gas-phase DEA channel InH(OH)₂ + e⁻ → InH(OH) + OH⁻
functional: ωB97M-V//ωB97X-D3(BJ)
remark: not checked against measurements
thermochemical threshold energy at 0 K: 2.05 eV

gaseous Ru(allyl)(CO)3, name: (allyl)tricarbonylruthenium
functional: PBE0-D3(BJ)//ωB97X-D3(BJ)
remark: not checked against measurements
vertical ionization energy: 7.42 eV
adiabatic ionization energy: 6.80 eV
vertical electron affinity: 1.53 eV
adiabatic electron affinity: 2.03 eV
anion vertical detachment energy: 2.65 eV